compound  symmetry  system  method  remark  result  experiment
hafnium zirconate(100)  P2_1, No. 4  15.1 Å thick  PET-OMat-S (machine-learned potential)  -  surface formation energy 1.68 J m-2  -
HfO2  P42/nmc  Ta substituting for Hf, under -2% of biaxial strain in the (001) plane, 1 in 8  HSE03  -  calculated max. energy gap near E_F 4.040 eV; calculated energy gap between occupied and unoccupied states 0.953 eV; net spin magnetization integrated over the cell 1 μ_B; largest atomic spin magnetic moment 0.747 μ_B  undoped HfO2 (phase not stated): band gap 6.0 eV
PdNb2S3Se3  Cm, No. 8  -  PBE+D3(BJ)  -  formation enthalpy -0.81 eV per atom  -
alpha-titanium(11-20)  -  7.3 Å thick  PET-OMat-S (machine-learned potential)  -  surface formation energy 1.82 J m-2  Ti (P63/mmc): mean surface energy 1.7 J/m²
VAsBr  P3m1  sheet, 2 layers  PBE+D3(BJ)  -  mean density of states in a window of roughly ±0.2 eV centred on E_F 0.828 states/eV per atom; spin polarisation in the vicinity of the Fermi level 17.91 %; largest atomic spin magnetic moment 0.657 μ_B  -
beta-NaS  P63/mmc  neutral Na vacancy (site 2 of 2), 32-atom cell  r2SCAN meta-GGA  -  mean outward displacement of first-shell atoms from the defect site 0.000 Å; largest displacement of a host atom 0.111 Å  -
α-cristobalite germanium oxide(001)  -  7.3 Å thick  HSE06@PBE  -  ionization potential 9.52 eV  -
NbMoS4  P-6m2, No. 187  neutral S vacancy (next to 3 Mo), 24-atom simulation cell, with respect to the elemental phases  PET-MAD-S 1.6 (machine-learned potential)  doubtful: it includes the strain energy of another functional's geometry  energy of formation 3.08 eV  -
Li2GaPTe  -  (110)-oriented film, ~10 Å thick, indexed on the ordered crystal's axes, outermost Li replaced by Na  DFT (PBEsol)  doubtful  mean density of states in a window of roughly ±0.2 eV centred on E_F 0.130 states/eV per atom  -
MnZnPCl  R3m, No. 160  two-dimensional structure, 1-layer slab  PBE+D3(BJ)  not the ground state  formation enthalpy -0.26 eV per atom  -
ZrVC2(11-20)  R-3m, No. 166  4.7 Å thick  r2SCAN meta-GGA  -  ⟨d_NN⟩ 2.078 Å; film thickness t from the outermost nuclear positions 3.134 Å; shortest interatomic distance 2.009 Å  -
elemental tantalum  -  (111)-oriented film, ~10 Å thick, outermost Ta replaced by W  DFT (PBE)  -  mean density of states in a window of roughly ±0.2 eV centred on E_F 0.840 states/eV per atom  -